formula; space group; case; method; remark; result
bilayer of GaSe-type GaInS2 (S-Ga-In-S from the bottom) sliding from AbbA BaaB to AbbA CbbC stacking; -; sites labeled bottom to top, uppercase for anions and lowercase for cations; DFT-LDA; not checked against measurements; peak interlayer shear stress (out of AbbA BaaB stacking) 305 MPa
amorphous In-Ga-O with In:Ga = 1:5; -; "O atom (bonded to 1 In and 2 Ga; 3.12 Å from the defect) at an O vacancy with one H 4.1 Å away (charge +1; as H on metal; the missing O was bonded to 3 Ga; the metals nearest to the vacant site are Ga at 2.2 Å, Ga at 2.6 Å, Ga at 2.9 Å, Ga at 3.1 Å and Ga at 3.1 Å)"; r2SCAN meta-GGA; "not checked against measurements; a learned potential made the glass; without the cell's charged background, about 0.2 eV higher per unit of positive charge; with the core hole its sign may differ"; "initial-state O 1s binding-energy shift (relative to its element's mean in the defect-free film) 0.18 eV; initial-state O 1s binding-energy shift (relative to the same atom without the defect) -0.07 eV"
amorphous Ga-Zn-O with Ga:Zn = 2:1; -; "Ga atom (with a share of the trapped electrons; neighbours O at 1.86, 1.87 and 1.92 Å; nearest metal Ga at 2.43 Å; 1.75 Å from the defect) at an O vacancy (charge 0; the missing O was bonded to 2 Ga and 1 Zn; nearest metals Ga at 1.4 Å, Ga at 1.7 Å, Zn at 2.3 Å, Ga at 3.1 Å and Ga at 3.1 Å)"; HSE06 on r2SCAN geometries; "such values missed their lab check; a learned potential made the glass"; "quadrupole coupling C_Q of ⁷¹Ga 11.9 MHz; field-gradient asymmetry η 0.71"
beta-Ga2O3; -; aluminum–vacancy defect pair (AlGa–VO), O site with 3 Ga neighbours at a mean 1.91 Å and Ga site with 6 O neighbours at a mean 2.00 Å, magnetic moment 0 μ_B at q = +2 and 1 μ_B at q = +1, metastable configuration at q = +2; HISS; "one charge is never the lowest (negative U); the pair isn't bound at some charges; one vibration describes it poorly; the host also self-traps holes; from an extrapolated curve; such barriers missed their lab check, and real ones can be far lower"; Marcus capture barrier (hole capture at charge +1) 0.39 eV
the aqueous cleavage of the Ge-Ge bond of Ge(GeH3)(OH)2-GeH3 (a cluster model of germanium) by water; -; 4 further explicit waters, in pure water, associative path; LC-ωPBE-D3(BJ)/SMD//B3LYP-D4; "this method missed its lab check; the change with temperature is unreliable; ωB97M-V's barriers for Ge and SiGe are far above those from measured etch rates"; "log10 of the Eyring rate per bond in s⁻¹ (80 °C, in pure water) -11.3; log10 of the Eyring rate per bond in s⁻¹ (160 °C, in pure water) -8.8"
bond-breaking step Al(CH3)Cl* → AlCl* + CH3* on the Al/Cu-terminated (101) slab of θ-CuAl2; -; -; RPBE//rev-vdW-DF2; this method puts whole depositions too far uphill; reaction energy (each species adsorbed separately) 0.00 eV
4H-CSi; P63mc, hexagonal; phosphorus–scandium defect pair (PC–ScSi), 4H, q = 0, point group C3v; r2SCAN meta-GGA; -; "mean distance from P to 3 Si neighbours (for the defect's P) 2.137 Å; net spin moment 0 μB"
Ni60Al15C25 (amorphous); -; melt-quenched, ferromagnetic initial moments; DFT (PBEsol); "some light atoms bonded to each other; a learned potential made the glass"; "mean size of an atom's magnetic moment 0.00 μB; largest size of an atom's magnetic moment 0.00 μB"
GaN; P63mc, hexagonal; Ga primary knock-on atom (PKA), wurtzite, PKA bonded to 4 N, 192-atom supercell at 0 K, launched toward a bonded neighbor about 3° off that bond axis, 3° from the direction to a bonded neighbor, 108° from the c axis, impact parameter 0.1 Å with the N atom 1.9 Å ahead, single trajectory at a PKA energy of 27.1 eV; r2SCAN molecular dynamics; -; "kinetic energy of the struck atom (at 58.8 fs) 0.42 eV; kinetic energy of the struck atom (at 86.1 fs) 0.13 eV; kinetic energy of the struck atom (at 129.55 fs) 0.12 eV; kinetic energy of the struck atom (at 192.88 fs) 0.24 eV; kinetic energy of the struck atom (at 290.49 fs) 0.11 eV; kinetic energy of the struck atom (at 434 fs) 0.14 eV"
SiH3CH3* dissociation to SiH2CH3* + H* on the (111) face of Si-terminated CoSi2 carrying 1.8 PF3 per nm²; -; simulation cell of 1.12 nm² in the surface plane; harmonic transition-state theory on optB88-vdW//rev-vdW-DF2; the same calculation in rev-vdW-DF2 missed its lab check on clean surfaces' barriers; "log10 of the forward rate constant in s⁻¹ (200 °C) 6.0; log10 of the forward rate constant in s⁻¹ (300 °C) 7.0; log10 of the forward rate constant in s⁻¹ (400 °C) 7.7; log10 of the backward rate constant in s⁻¹ (300 °C, per site at unit coverages) 3.8"
zinc-blende GaP; F-43m; Os on Ga's site, net spin 2 μB at charge -1 and 3 μB at charge -2; DD-r2SCAN; "the spin is unsure; such values missed their lab check"; "vertical emission energy if radiative (electron capture at charge -1) 0.23 eV; vertical photoionization energy (electron release from charge -2) 0.54 eV; vertical emission energy if radiative (hole capture at charge -2) 1.82 eV; vertical photoionization energy (hole release from charge -1) 2.13 eV"
cubic InP; F-43m, cubic; oxygen–silicon defect pair (OP–SiIn), charge +2, Cs symmetry, local vibrational mode: the 2nd highest of 7 found about its light atoms, an asymmetric P-Si-P stretch; PBEsol at r2SCAN's lattice; the defect has a further local mode, which wasn't calculated; harmonic wavenumber (64-site cell, one k-point) 417 cm-1
Si4O5N2/Si(001) stack; -; "Si atom (bonded to 1 H at 1.47 Å, 1 N at 1.71 Å and 2 Si at 2.33 to 2.35 Å; bonded to the added H; 1.2 Å into the Si from the interface) at interstitial H (charge -1; 0.1 Å into the amorphous Si4O5N2 from the interface) in a stack"; PBEsol ΔSCF on HSE06 geometries; "atoms' shifts narrowly missed their lab check; one small model of the interface; the frozen core made Si's shifts 12% too large in test molecules"; "core-level Si 2p binding-energy shift (relative to the mean line inside the Si without the defect) 0.05 eV; initial-state part of the Si 2p shift (relative to the mean line inside the Si without the defect) -0.48 eV; final-state (screening) part of the Si 2p shift (relative to the mean line inside the Si without the defect) 0.53 eV"
OH-terminated m-ZrO2(-111) (4.5 bridging OH nm⁻²); -; "Zr atom (in C7H10NZr; bonded to N and 6 C, and to 2 O of the surface) of the adsorbed product of the step O-Zr(C5H5)(NMe2)2* → O-Zr(C5H5)(NMeCH2)* + HNMe2 (earlier: ZrCp(NMe2)3 binds at O-H and loses NMe2 as HNMe2), adsorbate coverage of 0.75 per nm²"; HSE06 ΔSCF on r2SCAN+rVV10 geometries; "its lab check passed, but had no case like this; its calibration, in a metal, may not carry over; the product may have lower forms; less sure for a transition metal in a compound"; core-level Zr 3d5/2 binding energy (from the vacuum level of the adsorbate-free surface, calibrated to one measured line) 184.76 eV
Si2Zr; Cmcm, orthorhombic; one P atom captured by the Si monovacancy, lowest in energy of the symmetry-distinct Si sites, P coordination: 2 Si + 6 Zr; RPBE on rescaled r2SCAN geometries; not checked against measurements; "binding energy of interstitial P to the vacancy (positive if they attract, without zero-point energy) 3.78 eV; binding energy of interstitial P to the vacancy (positive if they attract, with zero-point energy from r2SCAN) 3.78 eV"
AlNi; Pm-3m, cubic; randomly distributed substitutional Pd on Ni sites, concentration 12% on the nickel sublattice, 6.1 per 100 sites overall, frozen ions, orientationally averaged; r2SCAN + Kubo-Greenwood on PBEsol geometries; may be somewhat high, as the method gives the perfect crystal a resistivity too; "residual resistivity 1.8 μΩ cm; residual resistivity per defect concentration 0.29 μΩ cm per % of sites"
GaMe3 adsorbed on GaAs(100)-(2×2), ending in As-S pairs; -; intact molecule, surface coverage 0.78 nm^-2; HSE06-D3//r2SCAN+rVV10; "not checked against measurements; at best metastable, as a reacted form is lower in r2SCAN+rVV10"; adsorption energy (negative if bound) -0.97 eV
N2OSi2; Cmc21, orthorhombic; aluminum–oxygen defect pair (AlSi–ON), charge +1, spin 1/2, about C1 symmetry, nucleus: O with 2 Si at 1.60 to 1.64 Å, 2.65 Å from the atom with the most spin; r2SCAN on HSE06 geometries; -; "quadrupole coupling eQVzz/h of ¹⁷O -4.74 MHz; net spin on the atom (in its Voronoi cell) 0.028 electrons"
(110) BaTiO3/BaSnO3 perovskite SL; -; 2 and 2 cation planes in turn, stress-free, space group Pma2, pseudocubic axes a ≤ b; DFT-LDA; "not checked against measurements; the cell is polar, so this may be a frozen ferroelectric's response"; ionic polarization from formal charges 11.1 μC/cm²
reaction Al(CH3)ClI* → AlClI* + CH3* on Al/Cu-terminated η2-CuAl(001) (axes b < c < a); -; -; optB88-vdW//rev-vdW-DF2; "the same calculation in rev-vdW-DF2 missed its lab check; no saddle was found on the path"; "energy of the proposed path's top above the adsorbed reactant 0.55 eV; energy of the proposed path's top relative to the gas-phase reactant -1.66 eV"
AlN; P63mc; ordered alloy with Y on 1 of 4 Al sites, wurtzite structure, neutral Al3YN4 cell of symmetry P3m1, Y fills whole (0001) planes, in tension along [0001], other stresses relaxed; r2SCAN meta-GGA; "not checked against measurements; the cell distorts with no load, and only one orientation of that was followed; a plane has slipped, so the cell is no longer wurtzite; earlier instabilities weren't tested"; change in the ideal tensile strength from the pure host's -20.1 %
wurtzite ZnO; -; K on Zn's site, charge -1, no free-carrier scattering, 1e20 defects/cm³, averaged over directions; r2SCAN + T-matrix and Boltzmann transport; "this method missed its lab check on dopants that give free carriers; the defect's scattering is probably a little low"; "lattice thermal conductivity at 300 K (free paths limited by boundaries to 20 nm) 9.08 W/(m K); lattice thermal conductivity at 300 K (free paths limited by boundaries to 100 nm) 15.6 W/(m K); lattice thermal conductivity at 300 K (free paths limited by boundaries to 1000 nm) 22.7 W/(m K)"
gas-phase reaction GaHF2 + H2 → GaH2F + HF; -; -; transition-state theory with Eckart tunneling on PBE0-D3(BJ)//ωB97X-D3(BJ); the same calculation in ωB97M-V missed its lab check on rates; "log10 of the rate constant in cm³ molecule⁻¹ s⁻¹ (100 °C, high-pressure limit) -24.6; log10 of the rate constant in cm³ molecule⁻¹ s⁻¹ (200 °C, high-pressure limit) -21.9; log10 of the rate constant in cm³ molecule⁻¹ s⁻¹ (300 °C, high-pressure limit) -20.1; log10 of the rate constant in cm³ molecule⁻¹ s⁻¹ (400 °C, high-pressure limit) -18.8"
Ga_1 on Ti(0001); -; -; DFT (PBEsol); the program warned about an electronic state; "distance to the nearest Ti atom (at the easiest hop's saddle) 2.49 Å; height above the clean surface's outermost atom (at the easiest hop's saddle) 1.91 Å; magnitude of its Hirshfeld spin moment (at the easiest hop's saddle) 0.00 μB"
single N atom inserted into amorphous Ta50Si20N30; -; averaged over cells, excluding ZPE; PBEsol on rescaled r2SCAN geometries; "not checked against measurements; the glass itself settled at a site, which makes this unsure; a learned potential made the glass"; solution energy at the most stable site (per atom, from N2 gas) -1.56 eV
amorphous In-Ga-O with In:Ga = 2:1; -; O atom (bonded to 1 In and 2 Ga at 1.87 to 2.17 Å), defect-free, melt-quenched sample 5; LAK on r2SCAN geometries; "such values missed their lab check; a learned potential made the glass"; quadrupole coupling C_Q of ¹⁷O 4.89 MHz
clean C54-TiSi2(001); -; C atom (bonded to 3 H, and to Si of the surface) of intact adsorbed CH3, adsorbate coverage of 0.64 per nm²; RPBE ΔSCF on r2SCAN+rVV10 geometries; "its lab check passed, but had no case like this; the thin slab distorts; the surface is metastable, as it has a lower form"; core-level C 1s binding energy (from the Fermi level, calibrated to one measured line) 284.32 eV
SiO2(101) (α-cristobalite, 4.9 single silanols/nm²); -; "band of the bend of CH bonded to two C and Ru (the 8th highest in wavenumber of 8 such; 2 modes per cell) at the reacting site after the step Ru(chd)(CO)3 → Ru(chd)(CO)2* + CO (chd = 1,3-cyclohexadiene), lateral cell size 1.6 nm²"; r2SCAN+rVV10; "such values missed their lab check in r2SCAN+rVV10; the product may have lower forms"; "harmonic wavenumber (intensity-weighted mean) 849 cm-1; harmonic wavenumber with D in place of H 666 cm-1"
Ru(acac)2(CO)2* → Ru(acac)(CO)2* + acac* (acac = acetylacetonate) on Ru(10-15) with a preadsorbed H layer of 8.9 per nm²; -; 1.69 nm² cell, acac: acetylacetonate; harmonic transition-state theory on r2SCAN+rVV10//rev-vdW-DF2; "the same calculation in rev-vdW-DF2 missed its lab check on clean surfaces' barriers; the barrier may be too high, as the path starts above the reactants' lowest state; any barrier to entering the layer is left out; DFT didn't follow the whole path; may be too fast, as any rise to the separated fragments isn't counted"; log10 of the reaction probability per collision from the gas (300 °C, if the layer doesn't block it) 0.0
cleavage of the Ti-N linkage between Ti(NH2)3 and NHTi(NH2)3 by H3PO4 in aqueous solution (cluster model of a nitrogen-rich Ti nitride); -; with 3 more explicit water molecules and 1 mol dm⁻³ etchant, entering group attaches to the metal first, not the most favourable route found; ωB97M-V/SMD//B3LYP-D4; "this method missed its lab check; the metal has fewer neighbors than in many solids, so may react far more easily than its film; the metal may hold too few waters; ωB97M-V's barriers on metals are below measured ones; forms with a further bridge, which can be much lower, were left out"; Gibbs energy barrier at 25 °C (largest rise from the reactants or any minimum reached first) 58.6 kJ/mol
Al(CH3CH(CH2)CH3)2(dmap) adsorbed on Al-terminated Ni2Al3(10-11); -; dmap: 1-dimethylamino-2-propoxide; rev-vdW-DF2; this method missed its lab check; "adsorption energy (negative if bound) -2.00 eV; formation energy (against Al(s), CH4(g), H2O(g), NH3(g) and H2(g)) 6.08 eV"
ML GeSe (structure type: SnS); -; at -2% strain along the zigzag axis with the other axis held, in a form that is relaxed from a start with the two planes slid opposite ways, and the metals close together between the chalcogens, on the polar form's lattice; DFT (PBEsol); not checked against measurements; energy relative to the polar form 59.15 meV per 4-atom cell